compound; space group; case; functional; remark; result; expt.
Zn2SSe; P3m1; biaxially strained by -1% in the (0001) plane; PBE; -; minimum optical phonon frequency ω_min at the Γ point (imaginary modes negative) 60.30 cm^-1; -
Sb2Se2Te; -; freestanding sheet, isotropic in-plane strain of +1.5%; r²SCAN; -; minimum optical phonon frequency ω_min at the Γ point (imaginary modes negative) 29.74 cm^-1; -
La2PtVO6; P4/mmm; -; MACE-MPA-0 (machine-learned potential); -; minimum optical phonon frequency ω_min at the Γ point (imaginary modes negative) -216.0 cm^-1; -
Cd2BeS2Se; P3m1; -; PBE; -; minimum optical phonon frequency ω_min at the Γ point (imaginary modes negative) 32.44 cm^-1; -
monoclinic KO3Cl; P21/m; +2.25% shear strain between [100] and [010]; r2SCAN+D4; -; "minimum optical phonon frequency ω_min at the Γ point (imaginary modes negative) 56.64 cm^-1; ⟨ε∞⟩ 2.267; isotropically averaged refractive index n(λ → ∞) 1.506"; unstrained KO3Cl (monoclinic, P21/m): refractive index 1.409 (at 589 nm, lower of two listed indices)
Au2PbP2; Cmcm; -; MACE-MPA-0 (machine-learned potential); -; minimum optical phonon frequency ω_min at the Γ point (imaginary modes negative) 12.41 cm^-1; -
Hg5S2Se2Te; R3m; -; Stillinger-Weber (force field); -; minimum optical phonon frequency ω_min at the Γ point (imaginary modes negative) 25.29 cm^-1; -
HfZrCl4F4; P2; -; LDA; -; minimum optical phonon frequency ω_min at the Γ point (imaginary modes negative) 35.71 cm^-1; -
MgI2; -; freestanding sheet; PET-OMat-S+D3(BJ) (machine-learned potential); -; minimum optical phonon frequency ω_min at the Γ point (imaginary modes negative) 62.19 cm^-1; -
half-Heusler YPtSb; -; -; PBEsol; -; minimum optical phonon frequency ω_min at the Γ point (imaginary modes negative) 131.9 cm^-1; -
Mn2HgPb; P4/mmm; -; PBE; not the ground state; minimum optical phonon frequency ω_min at the Γ point (imaginary modes negative) 46.01 cm^-1; -
Zr2SnHfO8; I-42m; -; r²SCAN; -; minimum optical phonon frequency ω_min at the Γ point (imaginary modes negative) 44.69 cm^-1; -
w-BN; P6_3mc; -; RPBE; -; minimum optical phonon frequency ω_min at the Γ point (imaginary modes negative) 473.6 cm^-1; -
CdPbH3F3; Pmmm; -; SevenNet-l3i5 (machine-learned potential); -; minimum optical phonon frequency ω_min at the Γ point (imaginary modes negative) -295.6 cm^-1; -
ScSbSeTe2; -; freestanding sheet, isotropic in-plane strain of +4%; PBEsol; -; minimum optical phonon frequency ω_min at the Γ point (imaginary modes negative) 50.42 cm^-1; -
SnPbSi6; R3m; in the unit cell of SnGeSi6; PET-OMat-S (machine-learned potential); -; minimum optical phonon frequency ω_min at the Γ point (imaginary modes negative) 31.02 cm^-1; -
TaTiRu2Co2; Imm2; -; PET-OMat-S (machine-learned potential); -; minimum optical phonon frequency ω_min at the Γ point (imaginary modes negative) -80.25 cm^-1; -
LiBiO3; R-3; -; MACE-MPA-0 (machine-learned potential); -; minimum optical phonon frequency ω_min at the Γ point (imaginary modes negative) 81.99 cm^-1; -
Cu2InGaO4; P-3m1; -; PBEsol; -; minimum optical phonon frequency ω_min at the Γ point (imaginary modes negative) 43.30 cm^-1; -
LiCaAlF6; P312; -; PET-MAD-S 1.6 (machine-learned potential); -; minimum optical phonon frequency ω_min at the Γ point (imaginary modes negative) 134.3 cm^-1; -
cubic CsPbF3; Pm-3m; biaxially strained by +1% in the (001) plane; PBE; -; minimum optical phonon frequency ω_min at the Γ point (imaginary modes negative) -64.30 cm^-1; -
wurtzite GaP; P63mc; -2% biaxial strain in the (10-10) plane; LDA; -; minimum optical phonon frequency ω_min at the Γ point (imaginary modes negative) 66.10 cm^-1; -
Sn3C2Ge; I-4m2; -; PET-MAD-S 1.6 (machine-learned potential); -; minimum optical phonon frequency ω_min at the Γ point (imaginary modes negative) 70.77 cm^-1; -
ScYAlN3; P3m1; -; PET-MAD-S 1.6 (machine-learned potential); -; minimum optical phonon frequency ω_min at the Γ point (imaginary modes negative) 151.3 cm^-1; -
ScPO4; I-4; in the unit cell of AlPO4; MACE-MPA-0 (machine-learned potential); -; minimum optical phonon frequency ω_min at the Γ point (imaginary modes negative) 102.3 cm^-1; -
SnSiO4; Cmmm; biaxially strained by +0.8% in the (100) plane; LDA; -; "minimum optical phonon frequency ω_min at the Γ point (imaginary modes negative) 140.0 cm^-1; ⟨ε∞⟩ 4.080"; -
LiSrGaP2; I-4m2; uniaxial strain ∥ [110]: -2%; SevenNet-l3i5 (machine-learned potential); -; minimum optical phonon frequency ω_min at the Γ point (imaginary modes negative) 39.66 cm^-1; -
Cd2SSe; P3m1; biaxially strained by +1.5% in the (11-20) plane; MACE-MPA-0 (machine-learned potential); -; minimum optical phonon frequency ω_min at the Γ point (imaginary modes negative) 38.43 cm^-1; -
PdAu5Sn2; Pmm2; -; PET-OMat-S (machine-learned potential); -; minimum optical phonon frequency ω_min at the Γ point (imaginary modes negative) 15.92 cm^-1; -
Al4P2AsSb; P-42m; -; PBEsol; -; minimum optical phonon frequency ω_min at the Γ point (imaginary modes negative) 81.73 cm^-1; -
NaPb; P4/mmm; -; SevenNet-l3i5 (machine-learned potential); -; minimum optical phonon frequency ω_min at the Γ point (imaginary modes negative) 94.16 cm^-1; -
La2VMoN4; P-6m2; -; PET-MAD-S 1.6 (machine-learned potential); -; minimum optical phonon frequency ω_min at the Γ point (imaginary modes negative) 75.77 cm^-1; -